Crystal & Space group & Method & Remark & Formation enthalpy [eV atom⁻¹] \\
\hline
Co5CrGa4 & P4/mmm, #123 & optPBE-vdW & doubtful: it includes the strain energy of another functional's geometry & -0.15 \\
CoV10 & C2/m, #12 & SevenNet-l3i5 (machine-learned potential) & - & -0.05 \\
Al5Co4Ir & Cmmm, #65 & hybrid DFT (HSE06) & doubtful: it includes the strain energy of another functional's geometry & -0.59 \\
V2Al3 & P4132 & r2SCAN+rVV10 & - & -0.17 \\